Simulation summary

At the LAK on r²SCAN geometries level, an O atom (bonded to 2 In and 1 Ga; to 2 In, 1 Ga and 1 Zn without the defect; 3.16 Å from the defect) at an O vacancy holding one H (charge +1; as H on metal; the missing O was bonded to 1 In, 1 Ga and 2 Zn; nearest metals Zn at 1.7 Å, Zn at 1.8 Å, Ga at 2.1 Å, In at 3.0 Å and Zn at 3.2 Å) in non-crystalline InGaZnO4 formed by cooling at 3 kelvin per picosecond (remark: such values missed their lab check; a learned potential made the glass; includes a lasting rearrangement of the glass) shows a quadrupole coupling C_Q of ¹⁷O of 4.22 MHz.